- Hf₈Co [I4/mmm]: DFT (r2SCAN) ρ 13.42 g cm⁻³, mean nearest-neighbour (NN) spacing 2.887 Å, cell parameter a 10.65 Å, unit cell dimension c 3.245 Å, average Hf-site bond length (14 nearest neighbors) 3.201 Å
- PbTi₂HfO₆ [Fm3̄m], at 8 GPa: SevenNet-0 (machine-learned potential) volume 11.5 Å^3/atom
- YSn₂ [P6/mmm]: hybrid DFT (HSE06) electronic density of states near the Fermi level (within about 0.2 eV) 0.553 states/eV per atom, average Fermi velocity 8.130 10⁵ m/s
- Hf₂ZrVN₄ [Pmmm], at 3 GPa: DFT (r2SCAN) total magnetic moment per atom 0.27 μ_B/atom
- Co₃CuIn₂ [P3m1]: HISS calculated energy band gap 0.00 eV
- Hf₅Rh [C2/m]: MACE-MPA-0 (machine-learned potential) isotropic shear modulus μ (Hill approximation) 51.64 GPa, Young's modulus E in the Hill approximation 137.6 GPa, Voigt-Reuss-Hill Poisson ratio ν_VRH 0.333, v_L (polycrystal) 3.913 km s⁻¹, transverse sound velocity v_t of the polycrystalline aggregate 1.960 km s⁻¹, elastic Debye temperature θ_D 239.2 K
- HfZrSnSe6 [P312]: rev-vdW-DF2 volume 25.7 Å^3/atom
- YCuS₂ [C2/m]: DFT-PBEsol static dielectric constant 14.6